Simulation summary

Formula & Case & Method & Remark & Energy relative to the polar o-phase (Pca2_1) [meV per formula unit] \\
\hline
monoclinic (P21/c) ZrO2 with La on 6.25% of the cation sites and Mo on 3.12% of the cation sites & stress-free, one quasi-random Zr29La2MoO64 cell & DFT (PBEsol) & not checked against measurements & -31.6 \\